monoclinic ThAg2Rb2S4 (C2/m, #12) was studied in PBEsol, where its electron effective mass equals 0.59 m_0. Within mTASK, Al3PAs2 (I-4m2) (remark: doubtful) is found to have an electron effective mass of 0.32 m_0. Within rSCAN, trigonal MgCa2O3 (P-3m1, #164) is found to have an electron effective mass of 0.69 m_0. Within r2SCAN, trigonal Pb2TeCl2 (P-3m1, #164) is found to have an electron effective mass of 0.30 m_0. Within PBEsol, tetragonal Au2MgSe4 (I4_1/a, #88) (remark: doubtful: the gap is so narrow that the bands may be inverted) is found to have an electron effective mass of 0.53 m_0. rhombohedral PbSrCl4 (R-3m, #166) (1:1 superlattice) was studied in PBEsol, where its electron effective mass equals 0.73 m_0. Within MGGAC, AuBiW2O8 (P-1) (remark: doubtful) is found to have an electron effective mass of 1.44 m_0. Ga2AlB2P5 (R3m) was studied in r2SCAN, where its electron effective mass equals 0.39 m_0. Within r²SCAN+D3(BJ), rhombohedral BiAl4AsSb2 (R3m, #160) is found to have an electron effective mass of 0.10 m_0. CaICl (C2/m) was studied in r²SCAN+D3(BJ) (remark: doubtful), where its electron effective mass equals 1.09 m_0. Within PBEsol, tetragonal TaTlK2Se4 (I-42m, #121) is found to have an electron effective mass of 1.02 m_0. rhombohedral GaIn4AsP4 (R3m, #160) was studied in HSE06, where its electron effective mass equals 0.08 m_0. Within AM05, Mg4S2SeTe (C2/m) (remark: doubtful) is found to have an electron effective mass of 0.29 m_0. rhombohedral ZnPb5MgTe7 (R3m, #160) was studied in PBEsol, where its electron effective mass equals 0.56 m_0. monoclinic Nb2BaO6 (C2/m, #12) was studied in PBEsol, where its electron effective mass equals 1.03 m_0. Within MS-B86bl, LiKHgTe (F-43m) is found to have an electron effective mass of 0.32 m_0. Within r2SCAN, orthorhombic AlSc2YN4 (Pmmm, #47) is found to have an electron effective mass of 0.30 m_0. rhombohedral GaInSSe (R3m, #160) was studied in r²SCAN+D3(BJ), where its electron effective mass equals 0.18 m_0. Within r²SCAN+D3(BJ), rhombohedral Te2As2S (R-3m, #166) is found to have an electron effective mass of 0.11 m_0. tetragonal Ga4InAs5 (I-4m2, #119) was studied in v2-sregTM, where its electron effective mass equals 0.04 m_0. tetragonal PtNaPS4 (I4/mcm, #140) was studied in optB88-vdW, where its electron effective mass equals 0.54 m_0. Within r2SCAN, cubic AgCu3Br4 (P-43m, #215) is found to have an electron effective mass of 0.19 m_0. Within r2SCAN, orthorhombic BaTeI (Immm, #71) is found to have an electron effective mass of 0.40 m_0. monoclinic FeRbTe2 (C2/c, #15) was studied in r²SCAN+rVV10 (remark: doubtful), where its electron effective mass equals 2.14 m_0. Cs2KZrOBr5 (I4mm) was studied in r²SCAN+rVV10 (remark: doubtful), where its electron effective mass equals 1.77 m_0. Within SCAN+rVV10, PbAlBHfSe6 (R3) is found to have an electron effective mass of 0.35 m_0. tetragonal Zn2PBr (I-42d, #122) was studied in TASK, where its electron effective mass equals 0.24 m_0. Within LDA, cubic Na2KAs (Fm-3m, #225) is found to have an electron effective mass of 0.08 m_0. Within r²SCAN+D3(BJ)-ATM, monoclinic TiLi2Na2O4 (C2/m, #12) (remark: doubtful) is found to have an electron effective mass of 1.90 m_0. Within r2SCAN, rhombohedral HfSeH2 (R3m, #160) (remark: doubtful) is found to have an electron effective mass of 0.33 m_0. NaScSeTe (R3m) was studied in r2SCAN, where its electron effective mass equals 0.65 m_0. Within mTASK, rhombohedral Zn2BeHgS4 (R3m, #160) is found to have an electron effective mass of 0.30 m_0.